Relaxed structures from a DFT study of K on Al's site in Al7BN8 (Cm)

They can include metastable forms and reference structures, such as a clean host or a free molecule. Learned potentials proposed many of the starting structures, and made any amorphous part.

A periodic cell (Al41B6KN48, charge -1, net moment 1 μB), relaxed in HSE06 with forces of up to 0.12 eV/Å left:
96
Lattice="9.7657 0 0.0055 4.8829 -9.1373 0.0027 -0.0177 0 -10.5579" pbc="T T T"
Al 4.864 -6.108 -10.506
N 8.022 -3.036 -10.549
Al 7.352 -4.549 -9.7
Al 2.503 -1.705 -9.71
N 5.575 -1.608 -9.652
N 10.402 -1.484 -9.661
N 4.883 -7.675 -9.592
N 10.316 -7.618 -9.61
Al 12.387 -7.591 -9.624
N 5.463 -4.58 -9.646
N 10.331 -4.603 -9.638
Al 12.202 -4.627 -9.636
Al 7.407 -1.578 -9.636
K 7.293 -7.97 -9.479
N 3.156 -1.799 -8.044
Al 4.932 -4.585 -7.866
Al 9.817 -4.553 -7.86
Al 4.956 -1.598 -7.911
Al 4.806 -7.566 -7.792
Al 9.852 -7.644 -7.777
N 3.01 -4.809 -7.797
N 7.91 -4.44 -7.82
N 7.985 -1.6 -7.822
Al 9.927 -1.486 -7.848
N 12.676 -7.492 -7.694
N 8.034 -7.696 -7.273
N 5.528 -6.084 -6.979
N 10.559 -6.074 -6.99
B 12.177 -6.122 -6.984
Al 2.506 -3.141 -7.035
N 5.742 -3.075 -7.027
B 7.347 -3.045 -7.01
N 10.428 -3.037 -7.005
N 5.505 -0.087 -6.988
Al 7.336 -0.038 -6.961
N 5.746 -9.031 -6.931
Al 7.374 -6.013 -6.886
B 7.25 -8.705 -6.603
N 7.855 -2.996 -5.502
N 12.74 -6.105 -5.385
Al 4.863 -6.076 -5.26
Al 9.747 -3.057 -5.294
N 3.138 -3.049 -5.303
Al 5.009 -3.036 -5.284
Al 4.834 -0.001 -5.279
Al 4.967 -9.122 -5.202
N 7.795 -9.115 -5.224
N 12.872 -9.127 -5.238
Al 9.857 -6.07 -5.245
N 7.982 -5.999 -5.142
N 10.325 -7.634 -4.36
Al 12.218 -7.634 -4.365
N 5.482 -4.575 -4.357
Al 2.521 -4.544 -4.398
Al 7.366 -4.461 -4.385
N 10.437 -4.534 -4.404
Al 2.444 -1.61 -4.383
N 10.334 -1.556 -4.353
N 5.484 -1.499 -4.368
Al 7.368 -1.494 -4.369
N 5.469 -7.568 -4.315
Al 7.341 -7.483 -4.258
N 8.063 -4.198 -2.772
Al 4.893 -7.648 -2.559
Al 9.814 -7.589 -2.57
Al 4.997 -4.571 -2.569
N 3.064 -4.466 -2.563
Al 9.832 -4.505 -2.642
N 3.035 -1.721 -2.582
Al 4.947 -1.549 -2.594
Al 9.797 -1.549 -2.575
N 12.769 -7.711 -2.529
N 7.894 -1.283 -2.522
N 7.867 -7.512 -2.42
N 10.587 -9.126 -1.804
B 12.195 -9.132 -1.767
N 10.375 -6.055 -1.765
B 2.474 -3.108 -1.755
Al 2.463 -0.105 -1.802
N 5.689 -6.16 -1.678
Al 12.207 -6.067 -1.741
N 5.548 -3.044 -1.714
N 10.635 -3.042 -1.737
Al 7.392 -2.935 -1.72
N 0.638 -0.023 -1.704
B 7.214 -6.407 -1.476
N 7.877 -5.963 -0.282
N 2.995 -3.157 -0.225
N 3.37 -0.444 -0.247
N 7.758 -0.039 -0.182
Al 9.741 -6.113 -0.026
N 12.785 -6.057 -0.027
Al 4.891 -3.066 -0.002
Al 9.898 -3.062 0.005
Al 5.22 -0.055 -0.006
Al 9.641 -0.044 -0.016

A periodic cell (Al41B6KN48), relaxed in HSE06 with forces of up to 0.12 eV/Å left:
96
Lattice="9.7657 0 0.0055 4.8829 -9.1373 0.0027 -0.0177 0 -10.5579" pbc="T T T"
N 8.032 -3.01 -10.552
Al 5.052 -0.031 -10.551
Al 9.909 -3.035 -10.541
Al 12.448 -7.593 -9.653
N 5.493 -4.58 -9.651
Al 7.357 -4.446 -9.654
Al 2.519 -1.49 -9.687
N 4.898 -7.649 -9.62
N 10.381 -7.595 -9.623
Al 2.458 -4.584 -9.647
N 10.354 -4.583 -9.628
N 5.515 -1.59 -9.613
Al 7.366 -1.552 -9.647
N 10.391 -1.486 -9.647
K 7.329 -7.482 -9.51
Al 4.95 -4.597 -7.869
Al 9.837 -4.564 -7.857
Al 4.952 -1.533 -7.859
Al 9.865 -1.53 -7.872
Al 9.997 -7.651 -7.815
Al 4.837 -7.618 -7.812
N 3.04 -4.707 -7.812
N 7.92 -4.484 -7.819
N 7.939 -1.659 -7.802
N 3.038 -1.395 -7.789
N 12.705 -7.475 -7.7
N 8.069 -7.82 -7.325
N 5.721 -9.129 -7.007
N 5.546 -6.117 -7.006
N 10.586 -6.072 -6.984
B 12.198 -6.117 -6.961
Al 2.501 -3.058 -7.004
N 5.718 -3.068 -7.017
B 7.327 -3.029 -6.99
N 10.426 -3.049 -7.006
N 5.566 -0.061 -6.96
Al 7.371 -6.05 -6.89
B 2.474 -0.049 -6.895
Al 7.386 -0.037 -6.949
N 12.742 -6.096 -5.386
N 7.858 -3.045 -5.433
Al 4.872 -6.102 -5.276
N 3.137 -3.062 -5.284
Al 5.007 -3.053 -5.263
Al 9.761 -3.049 -5.296
Al 0.138 -0.007 -5.25
N 2.979 -0.042 -5.333
Al 4.887 -0.028 -5.256
N 8.021 -6.076 -5.199
Al 9.898 -6.094 -5.236
N 8.031 -0.014 -5.239
N 10.382 -7.652 -4.366
Al 12.267 -7.658 -4.357
N 5.504 -7.591 -4.361
N 5.492 -4.601 -4.366
Al 7.363 -4.571 -4.38
Al 2.499 -4.538 -4.38
N 10.385 -4.535 -4.371
Al 2.484 -1.609 -4.356
N 10.374 -1.564 -4.367
Al 7.379 -1.499 -4.361
Al 7.379 -7.588 -4.338
N 5.502 -1.524 -4.348
Al 4.972 -7.634 -2.578
Al 9.839 -7.621 -2.586
Al 4.957 -4.552 -2.583
N 7.925 -4.645 -2.57
Al 9.85 -4.568 -2.599
N 3.028 -1.703 -2.558
Al 4.939 -1.542 -2.569
Al 9.854 -1.514 -2.584
N 12.826 -7.741 -2.528
N 7.922 -7.477 -2.521
N 3.046 -4.437 -2.547
N 7.937 -1.403 -2.539
N 10.437 -6.094 -1.778
Al 12.261 -6.088 -1.759
B 7.348 -6.031 -1.809
N 5.73 -0.008 -1.775
N 5.716 -6.089 -1.727
B 2.464 -3.058 -1.74
N 10.597 -3.052 -1.742
N 5.547 -3.049 -1.708
Al 7.384 -3.017 -1.71
N 0.674 -0.005 -1.718
Al 2.524 -0.036 -1.708
B 7.323 -0.028 -1.734
N 8.004 -5.753 -0.415
N 7.805 -0.058 -0.189
N 2.976 -3.085 -0.135
N 3.28 -0.198 -0.114
Al 4.888 -6.081 -0.004
Al 9.905 -6.091 -0.031
N 12.796 -6.029 -0.031
Al 4.868 -3.046 0.001
Al 9.701 -0.036 -0.027

A periodic cell (Al41B6KN48, charge +2), relaxed in HSE06 with forces of up to 0.46 eV/Å left:
96
Lattice="9.7657 0 0.0055 4.8829 -9.1373 0.0027 -0.0177 0 -10.5579" pbc="T T T"
K 7.116 -7.302 -10.524
N 8.021 -3.115 -10.532
Al 9.908 -3.066 -10.526
Al 5.084 -0.061 -10.545
Al 10.178 -6.156 -10.403
N 4.874 -7.667 -9.65
N 10.659 -7.722 -9.652
Al 12.563 -7.658 -9.655
N 5.536 -4.616 -9.65
Al 7.365 -1.573 -9.65
Al 2.499 -1.472 -9.686
Al 2.509 -4.55 -9.602
N 5.506 -1.625 -9.596
N 10.377 -1.51 -9.639
N 10.421 -4.539 -9.545
Al 7.372 -4.37 -9.401
N 8.509 -6.009 -9.34
N 8.46 -6.693 -8.274
Al 10.197 -7.551 -7.917
Al 4.955 -4.574 -7.852
Al 9.809 -1.543 -7.879
Al 4.901 -7.617 -7.835
N 3.077 -4.694 -7.787
Al 9.844 -4.498 -7.782
N 7.909 -1.572 -7.79
Al 4.944 -1.496 -7.844
N 2.992 -1.395 -7.751
N 12.755 -7.45 -7.663
N 7.903 -4.184 -7.635
N 10.374 -9.103 -6.988
N 5.575 -6.112 -7.019
N 10.646 -6.015 -6.96
Al 7.364 -5.829 -6.952
Al 2.493 -3.103 -6.97
N 5.682 -3.018 -6.996
N 0.853 -0.043 -6.997
Al 12.235 -9.124 -6.938
B 12.246 -6.092 -6.926
N 10.43 -3 -6.948
B 7.327 -2.943 -6.931
B 2.293 -0.447 -6.789
N 12.739 -6.091 -5.363
N 7.838 -2.993 -5.357
N 2.936 -0.086 -5.447
Al 4.859 -6.105 -5.29
N 8.001 -6.108 -5.289
N 3.11 -3.084 -5.258
Al 4.979 -3.048 -5.256
Al 4.861 -0.021 -5.279
Al 9.884 -6.1 -5.247
Al 9.735 -3.035 -5.247
Al 0.066 -0.028 -5.237
N 7.975 -0.014 -5.222
Al 7.324 -7.629 -4.481
Al 12.226 -7.654 -4.353
N 5.468 -7.612 -4.389
Al 2.454 -4.554 -4.365
N 5.485 -4.606 -4.382
Al 7.354 -4.571 -4.43
N 5.453 -1.508 -4.353
N 10.328 -7.651 -4.349
N 10.332 -4.554 -4.335
Al 2.459 -1.642 -4.345
N 10.361 -1.552 -4.336
Al 7.33 -1.489 -4.326
Al 4.911 -7.695 -2.613
Al 9.807 -7.639 -2.567
N 7.84 -7.466 -2.608
N 7.851 -4.788 -2.568
Al 9.807 -4.623 -2.561
Al 4.896 -4.548 -2.62
N 3.02 -1.76 -2.569
Al 4.932 -1.567 -2.569
Al 9.816 -1.552 -2.566
N 12.784 -7.758 -2.525
N 2.995 -4.472 -2.533
N 7.903 -1.461 -2.519
B 7.158 -6.113 -2.301
N 5.703 -6.115 -1.82
N 5.709 -0.037 -1.778
N 10.34 -6.128 -1.665
Al 12.21 -6.119 -1.75
B 2.442 -3.106 -1.729
N 5.523 -3.087 -1.716
Al 7.348 -3.092 -1.687
N 10.565 -3.091 -1.729
Al 2.515 -0.16 -1.748
B 7.308 -0.089 -1.723
N 0.677 -0.029 -1.723
N 7.837 -0.133 -0.225
N 2.979 -3.083 -0.128
N 3.305 -0.214 -0.132
Al 4.829 -6.057 -0.009
N 12.759 -6.022 -0.019
Al 4.872 -3.061 0
Al 9.693 -0.09 -0.038

A periodic cell (Al41B6KN48, charge +1, net moment 1 μB), relaxed in HSE06 with forces of up to 0.18 eV/Å left:
96
Lattice="9.7657 0 0.0055 4.8829 -9.1373 0.0027 -0.0177 0 -10.5579" pbc="T T T"
N 8.031 -3.018 -10.548
Al 9.901 -3.036 -10.542
N 4.944 -7.65 -9.622
K 7.374 -7.634 -9.591
N 10.343 -7.597 -9.63
Al 12.443 -7.578 -9.64
Al 2.462 -4.587 -9.633
N 5.489 -4.581 -9.643
N 10.359 -4.574 -9.623
Al 7.349 -4.453 -9.641
Al 2.477 -1.564 -9.627
N 5.514 -1.598 -9.614
Al 7.373 -1.571 -9.629
N 10.38 -1.474 -9.643
Al 4.945 -4.598 -7.862
Al 4.959 -1.536 -7.851
Al 9.851 -1.519 -7.856
Al 4.841 -7.609 -7.814
Al 9.986 -7.641 -7.807
N 3.034 -4.698 -7.803
Al 9.835 -4.55 -7.85
N 7.917 -4.471 -7.812
N 7.934 -1.659 -7.796
N 3.037 -1.381 -7.796
N 12.7 -7.469 -7.708
N 8.054 -7.807 -7.346
N 5.72 -9.122 -7.004
N 5.54 -6.113 -6.999
N 10.582 -6.064 -6.989
B 12.195 -6.101 -6.961
Al 2.498 -3.055 -6.988
N 5.715 -3.069 -7.018
B 7.328 -3.036 -6.989
N 10.427 -3.035 -7.001
N 5.561 -0.053 -6.969
Al 7.384 -0.031 -6.951
Al 7.362 -6.041 -6.895
B 2.461 -0.033 -6.893
N 12.74 -6.091 -5.388
N 7.858 -3.046 -5.428
Al 4.87 -6.097 -5.27
N 3.14 -3.052 -5.275
Al 5.012 -3.057 -5.264
Al 9.76 -3.042 -5.289
N 2.982 -0.029 -5.335
Al 4.89 -0.024 -5.261
N 8.023 -6.076 -5.204
Al 9.9 -6.082 -5.238
Al 0.136 -0.001 -5.245
N 8.032 -0.007 -5.242
Al 12.263 -7.653 -4.365
N 5.503 -7.588 -4.351
N 10.377 -7.645 -4.373
N 5.494 -4.599 -4.36
Al 7.365 -4.572 -4.378
Al 2.499 -4.534 -4.379
N 10.387 -4.527 -4.368
Al 2.487 -1.597 -4.363
N 10.381 -1.555 -4.357
N 5.507 -1.522 -4.36
Al 7.384 -1.496 -4.37
Al 7.376 -7.577 -4.344
Al 4.959 -7.623 -2.575
Al 9.844 -7.609 -2.599
Al 4.956 -4.553 -2.583
N 7.924 -4.65 -2.56
Al 9.849 -4.566 -2.6
Al 4.96 -1.552 -2.591
Al 9.843 -1.516 -2.583
N 12.816 -7.747 -2.526
N 7.92 -7.479 -2.502
N 3.042 -4.429 -2.539
N 3.04 -1.693 -2.538
N 7.933 -1.393 -2.535
N 10.434 -6.091 -1.772
Al 12.26 -6.085 -1.752
B 7.339 -6.024 -1.798
Al 2.488 -0.029 -1.796
N 5.726 -0.007 -1.8
B 7.326 -0.02 -1.759
N 5.713 -6.087 -1.724
B 2.459 -3.067 -1.74
N 5.55 -3.049 -1.711
Al 7.386 -3.017 -1.708
N 10.6 -3.048 -1.738
N 0.663 0 -1.704
N 7.99 -5.769 -0.39
N 3.339 -0.33 -0.185
N 7.766 -0.052 -0.173
N 2.99 -3.064 -0.135
Al 4.896 -6.083 0.003
Al 9.897 -6.072 -0.03
N 12.799 -6.025 -0.024
Al 4.888 -3.064 0
Al 5.217 -0.042 -0.008
Al 9.665 -0.03 -0.021

A periodic cell (Al41B6KN48, charge +4, net moment 2 μB), relaxed in DD-RSH-CAM with forces of up to 0.19 eV/Å left:
96
Lattice="9.7657 0 0.0055 4.8829 -9.1373 0.0027 -0.0177 0 -10.5579" pbc="T T T"
Al 9.708 -6.17 -10.459
N 7.994 -3.121 -10.529
Al 9.872 -3.072 -10.527
Al 5.077 0 -10.525
N 7.75 -6.248 -10.164
N 7.076 -7.407 -10.131
Al 12.373 -7.694 -9.887
N 5.687 -7.509 -9.745
Al 12.218 -4.632 -9.657
Al 7.392 -1.586 -9.673
N 10.51 -7.601 -9.61
N 10.339 -4.627 -9.613
N 5.426 -4.507 -9.635
Al 7.286 -4.516 -9.554
Al 2.455 -1.496 -9.639
N 5.511 -1.547 -9.614
N 10.353 -1.487 -9.628
N 12.895 -7.913 -8.073
K 8.243 -7.783 -8.032
Al 4.991 -7.657 -7.916
Al 4.876 -4.55 -7.886
Al 9.821 -4.518 -7.856
Al 9.812 -1.587 -7.875
Al 11.001 -7.528 -7.849
N 7.924 -4.336 -7.783
N 7.924 -1.757 -7.8
Al 5.007 -1.489 -7.844
N 3.001 -4.66 -7.724
N 3.014 -1.384 -7.712
N 10.494 -9.084 -6.997
N 5.489 -6.107 -7.034
N 5.697 -3.06 -7.005
B 7.357 -2.994 -7.007
N 10.425 -3.042 -6.966
Al 7.476 -0.207 -6.963
N 0.862 -0.072 -6.985
N 10.688 -5.955 -6.926
Al 2.48 -3.031 -6.92
B 12.134 -5.601 -6.705
Al 7.122 -5.479 -6.704
B 2.276 -0.496 -6.71
N 12.717 -5.998 -5.375
N 7.851 -3.046 -5.396
N 2.953 -0.065 -5.432
Al 4.83 -6.086 -5.27
N 7.987 -6.084 -5.285
Al 4.905 -0.007 -5.293
Al 9.863 -6.078 -5.216
N 3.114 -3.045 -5.214
Al 4.994 -3.033 -5.248
Al 9.751 -3.038 -5.248
Al 0.088 -0.017 -5.212
N 8.005 -0.006 -5.245
N 5.46 -7.585 -4.396
Al 7.321 -7.605 -4.442
N 10.334 -7.633 -4.366
Al 12.215 -7.648 -4.373
N 5.51 -4.594 -4.395
N 5.476 -1.492 -4.358
Al 2.442 -4.478 -4.274
Al 7.386 -4.545 -4.31
N 10.333 -4.543 -4.312
Al 2.48 -1.6 -4.268
N 10.378 -1.551 -4.338
Al 7.352 -1.496 -4.34
N 12.778 -7.732 -2.552
Al 4.912 -7.646 -2.614
Al 9.836 -7.604 -2.571
N 7.875 -7.435 -2.596
Al 4.913 -4.519 -2.615
Al 4.946 -1.526 -2.564
Al 9.831 -1.525 -2.563
N 7.884 -4.757 -2.518
Al 9.831 -4.601 -2.524
N 3.01 -4.434 -2.487
N 3.028 -1.649 -2.478
N 7.913 -1.436 -2.536
B 7.204 -6.102 -2.179
N 5.558 -9.125 -1.753
N 5.725 -6.081 -1.847
B 7.352 -0.054 -1.769
Al 7.381 -9.101 -1.685
Al 12.227 -6.093 -1.705
N 5.522 -3.05 -1.715
Al 7.349 -3.062 -1.68
N 10.573 -3.051 -1.712
B 2.43 -3.031 -1.681
N 5.723 -0.002 -1.744
N 10.368 -6.114 -1.641
N 7.933 -0.086 -0.248
Al 5.039 -5.994 -0.072
N 2.95 -3.057 -0.085
Al 0.062 -0.015 -0.057
N 12.955 -6.096 -0.005
Al 4.849 -3.006 -0.003
N 3.245 -0.123 -0.022

A periodic cell (Al41B6KN48, charge +3, net moment 1 μB), relaxed in DD-RSH-CAM with forces of up to 0.29 eV/Å left:
96
Lattice="9.7657 0 0.0055 4.8829 -9.1373 0.0027 -0.0177 0 -10.5579" pbc="T T T"
Al 4.829 -3.003 -10.55
N 6.936 -7.248 -10.485
Al 9.689 -6.182 -10.459
N 8.003 -3.119 -10.527
Al 9.879 -3.08 -10.523
N 3.298 -0.205 -10.537
Al 5.072 -0.049 -10.52
N 7.773 -6.219 -10.118
Al 12.373 -7.7 -9.88
N 5.664 -7.523 -9.73
Al 12.214 -4.652 -9.655
Al 7.416 -1.591 -9.658
Al 2.48 -1.517 -9.674
N 10.517 -7.613 -9.619
N 10.335 -4.638 -9.605
N 5.434 -4.517 -9.633
N 5.561 -1.579 -9.588
N 10.362 -1.503 -9.623
Al 7.299 -4.514 -9.547
K 8.121 -7.908 -8.294
N 12.889 -7.91 -8.061
Al 4.99 -7.654 -7.92
Al 10.966 -7.531 -7.856
Al 4.893 -4.55 -7.88
Al 9.821 -4.523 -7.851
Al 9.829 -1.589 -7.87
N 7.923 -4.325 -7.763
N 7.942 -1.757 -7.783
Al 5.01 -1.492 -7.841
N 3.01 -4.666 -7.717
N 3.018 -1.402 -7.692
N 10.492 -9.086 -6.993
N 5.494 -6.112 -7.028
N 5.697 -3.054 -6.994
B 7.36 -2.996 -6.987
N 10.428 -3.05 -6.957
Al 7.478 -0.203 -6.96
N 0.871 -0.076 -6.977
N 10.692 -5.956 -6.92
Al 2.483 -3.036 -6.913
Al 7.16 -5.555 -6.75
B 12.141 -5.607 -6.704
B 2.29 -0.5 -6.698
N 12.723 -5.998 -5.373
N 7.854 -3.033 -5.385
N 2.957 -0.064 -5.419
Al 4.84 -6.08 -5.265
N 7.988 -6.087 -5.284
Al 4.902 -0.004 -5.292
Al 9.863 -6.08 -5.214
N 3.109 -3.04 -5.204
Al 4.989 -3.021 -5.243
Al 9.752 -3.032 -5.241
Al 0.09 -0.016 -5.211
N 8.004 -0.002 -5.238
N 5.464 -7.584 -4.394
Al 7.326 -7.609 -4.431
N 10.339 -7.631 -4.361
Al 12.22 -7.644 -4.367
N 5.502 -4.582 -4.396
Al 2.442 -4.477 -4.274
Al 7.373 -4.537 -4.331
N 10.332 -4.543 -4.311
N 5.469 -1.484 -4.343
Al 7.348 -1.489 -4.327
N 10.376 -1.546 -4.33
Al 2.477 -1.596 -4.243
N 12.785 -7.725 -2.551
Al 4.917 -7.639 -2.607
Al 9.84 -7.603 -2.563
N 7.88 -7.404 -2.599
Al 4.904 -4.499 -2.618
N 7.875 -4.739 -2.535
Al 9.824 -4.597 -2.522
N 3.008 -4.438 -2.496
N 3.008 -1.651 -2.465
Al 4.913 -1.512 -2.54
Al 9.85 -1.511 -2.546
N 7.923 -1.427 -2.53
B 7.194 -6.077 -2.2
N 5.707 -6.051 -1.874
B 7.356 -0.06 -1.761
N 5.564 -9.11 -1.734
Al 12.226 -6.09 -1.704
Al 7.349 -3.05 -1.676
N 10.571 -3.052 -1.709
B 2.432 -3.018 -1.68
N 5.52 -3.038 -1.708
N 5.74 0 -1.744
N 10.368 -6.108 -1.642
Al 7.389 -8.999 -1.541
N 7.941 -0.09 -0.239
Al 5.033 -6.005 -0.072
N 2.946 -3.106 -0.081
N 12.95 -6.106 -0.008
Al 0.068 -0.013 -0.036

A periodic cell (Al41B6KN48, charge +1, net moment 1 μB), relaxed in DD-RSH-CAM with forces of up to 0.19 eV/Å left:
96
Lattice="9.7657 0 0.0055 4.8829 -9.1373 0.0027 -0.0177 0 -10.5579" pbc="T T T"
K 7.125 -7.363 -10.46
Al 4.842 -6.061 -10.547
N 8.029 -3.114 -10.524
Al 9.923 -3.059 -10.526
Al 5.099 -0.044 -10.54
Al 10.094 -6.114 -10.355
Al 2.508 -1.48 -9.698
N 4.864 -7.672 -9.642
N 10.651 -7.692 -9.644
Al 12.552 -7.634 -9.64
N 5.543 -4.602 -9.644
Al 2.541 -4.545 -9.618
N 10.495 -4.493 -9.564
N 5.513 -1.612 -9.592
Al 7.367 -1.577 -9.643
N 10.384 -1.498 -9.644
N 8.487 -5.959 -9.35
Al 7.401 -4.408 -9.4
N 8.346 -6.788 -8.266
Al 10.06 -7.524 -7.932
Al 9.809 -1.558 -7.881
Al 4.916 -7.609 -7.831
N 3.095 -4.69 -7.793
Al 4.969 -4.569 -7.846
Al 9.818 -4.543 -7.837
N 7.909 -1.558 -7.786
Al 4.943 -1.487 -7.841
N 2.987 -1.406 -7.75
N 12.784 -7.447 -7.656
N 7.881 -4.179 -7.625
N 10.362 -9.083 -6.996
N 5.572 -6.102 -7.003
N 10.663 -6.028 -6.973
Al 7.38 -5.868 -6.991
Al 2.478 -3.124 -6.979
N 5.676 -3.004 -6.985
N 10.415 -3.034 -6.967
N 0.849 -0.06 -6.99
Al 12.222 -9.099 -6.949
B 12.242 -6.105 -6.934
B 7.322 -2.949 -6.927
B 2.29 -0.452 -6.792
N 2.936 -0.09 -5.446
Al 4.859 -6.102 -5.289
N 7.999 -6.107 -5.295
Al 9.887 -6.099 -5.266
N 12.744 -6.093 -5.348
N 3.1 -3.088 -5.263
Al 4.971 -3.046 -5.254
N 7.839 -2.992 -5.347
Al 9.734 -3.048 -5.264
Al 4.863 -0.015 -5.283
Al 0.058 -0.031 -5.239
N 7.965 -0.01 -5.224
Al 7.324 -7.625 -4.489
N 5.468 -7.617 -4.387
Al 2.455 -4.559 -4.365
N 5.481 -4.601 -4.376
Al 7.351 -4.577 -4.442
Al 2.453 -1.645 -4.354
N 5.451 -1.505 -4.353
Al 12.225 -7.651 -4.35
N 10.327 -7.645 -4.345
N 10.333 -4.56 -4.335
N 10.355 -1.559 -4.345
Al 7.33 -1.489 -4.328
Al 4.915 -7.692 -2.61
Al 9.814 -7.625 -2.558
N 7.844 -7.467 -2.611
N 7.854 -4.789 -2.574
Al 9.813 -4.627 -2.559
Al 4.903 -4.547 -2.612
N 3.021 -1.752 -2.586
Al 4.934 -1.559 -2.566
Al 9.818 -1.554 -2.571
N 12.787 -7.751 -2.522
N 3 -4.475 -2.535
N 7.908 -1.463 -2.522
B 7.166 -6.115 -2.291
N 5.715 -6.118 -1.815
Al 2.515 -0.159 -1.753
N 5.716 -0.031 -1.778
Al 12.208 -6.114 -1.722
B 2.455 -3.105 -1.728
N 5.533 -3.08 -1.719
Al 7.357 -3.093 -1.68
N 10.571 -3.087 -1.735
B 7.31 -0.08 -1.717
N 0.675 -0.031 -1.724
N 10.342 -6.12 -1.642
N 3.332 -0.255 -0.164
N 7.832 -0.127 -0.217
N 3.009 -3.078 -0.146
N 12.804 -6.018 -0.02
Al 4.891 -3.053 0.002
Al 9.683 -0.082 -0.034

A periodic cell (Al41B6KN48, charge -2), relaxed in DD-RSH-CAM with forces of up to 0.10 eV/Å left:
96
Lattice="9.7657 0 0.0055 4.8829 -9.1373 0.0027 -0.0177 0 -10.5579" pbc="T T T"
Al 9.893 -3.056 -10.551
Al 5.074 -0.058 -10.554
Al 4.843 -6.105 -10.51
Al 2.55 -1.645 -9.767
Al 12.198 -4.624 -9.654
Al 7.351 -4.533 -9.724
Al 7.407 -1.559 -9.653
N 10.408 -1.489 -9.66
N 4.848 -7.671 -9.589
N 10.34 -7.613 -9.606
Al 12.387 -7.607 -9.636
N 5.461 -4.58 -9.65
N 10.327 -4.605 -9.637
N 5.589 -1.603 -9.65
K 7.257 -7.831 -9.434
N 3.17 -1.853 -8.077
Al 4.931 -4.586 -7.871
Al 9.818 -4.561 -7.864
Al 4.957 -1.609 -7.923
Al 9.94 -1.494 -7.861
Al 9.863 -7.656 -7.779
Al 4.794 -7.568 -7.791
N 3.007 -4.827 -7.804
N 7.909 -4.449 -7.825
N 7.991 -1.6 -7.828
N 12.675 -7.503 -7.687
N 8.059 -7.693 -7.228
Al 2.51 -3.156 -7.05
N 5.532 -6.087 -6.982
N 10.558 -6.081 -6.985
B 12.176 -6.131 -6.986
N 5.744 -3.082 -7.023
B 7.347 -3.046 -7.01
N 10.43 -3.045 -7.008
N 5.508 -0.1 -6.983
Al 7.336 -0.047 -6.961
N 5.753 -9.027 -6.927
Al 7.379 -6.014 -6.869
B 7.257 -8.698 -6.582
N 7.855 -2.995 -5.506
N 12.743 -6.11 -5.384
Al 4.864 -6.078 -5.26
N 3.13 -3.058 -5.314
Al 9.745 -3.06 -5.299
Al 5 -3.034 -5.282
Al 4.832 -0.005 -5.277
Al 4.965 -9.125 -5.204
N 7.794 -9.123 -5.213
N 12.868 -9.131 -5.236
Al 9.853 -6.076 -5.242
N 7.976 -5.998 -5.126
N 10.324 -7.638 -4.358
Al 12.218 -7.637 -4.361
N 5.482 -4.574 -4.356
Al 2.518 -4.549 -4.402
Al 7.366 -4.453 -4.386
N 10.434 -4.538 -4.406
Al 2.439 -1.62 -4.38
N 10.327 -1.561 -4.362
N 5.477 -1.503 -4.357
Al 7.361 -1.493 -4.36
N 5.467 -7.571 -4.319
Al 7.338 -7.492 -4.241
N 8.073 -4.156 -2.793
Al 4.902 -7.657 -2.555
Al 9.813 -7.6 -2.559
Al 4.991 -4.569 -2.565
N 3.063 -4.477 -2.575
Al 9.83 -4.501 -2.641
N 3.016 -1.741 -2.612
Al 4.918 -1.539 -2.57
Al 9.806 -1.544 -2.576
N 12.778 -7.706 -2.535
N 7.897 -1.28 -2.526
N 7.867 -7.512 -2.424
N 10.594 -9.124 -1.783
N 10.38 -6.057 -1.773
B 2.473 -3.103 -1.753
B 7.308 0.001 -1.756
N 5.69 -6.167 -1.675
Al 12.21 -6.071 -1.748
N 5.545 -3.042 -1.712
N 10.63 -3.045 -1.741
Al 7.391 -2.92 -1.721
Al 2.503 -0.137 -1.719
N 0.651 -0.027 -1.714
B 7.222 -6.416 -1.478
N 7.895 -5.928 -0.313
N 2.979 -3.182 -0.224
N 3.343 -0.374 -0.199
N 7.791 -0.042 -0.195
Al 9.75 -6.117 -0.029
N 12.773 -6.066 -0.032
Al 4.868 -3.045 -0.001
N 8.046 -3.022 0.005
Al 9.665 -0.043 -0.018
